Crystal  Case  Functional  Remark  γ$_{surf}$ (mean of both faces) [J/m^2]  E$_{rel}$ (reference: bulk monoclinic P21/c) [meV per cation]
a free-standing (101) film of 8 cation layers cut from monoclinic (P21/c) HfO2  bare  one-shot HSE06 on r2SCAN+rVV10 orbitals and geometries  not checked against measurements  1.71  543.7